First-principles data

compound, space group, system, method, result
AlY4SiNO8, P21/c, "S substitutional on N (S_N), 1 out of 4", WC, net μ_spin per cell 1 Bohr magnetons; largest atomic spin magnetic moment 0.068 Bohr magnetons
Al2MgGeO6, C2/c, -, MACE-MPA-0 (machine-learned potential), E_f -2.65 eV atom⁻¹
Al5Ga3P2As6, R3m, "neutral interstitial H atom (H_i), relative to the pure elements, supercell of 48 atoms", DFT-r2SCAN, formation energy E_f 1.85 eV
Ti2GaC MAX phase, P63/mmc, "Ru substituting for Ti, 1 in 16", DFT-r2SCAN, lattice parameter a 3.053 Å; length of lattice vector c 13.31 Å; mean dopant–neighbour distance over the 3 closest atoms 2.119 Å; change in cell volume per atom -1.330 %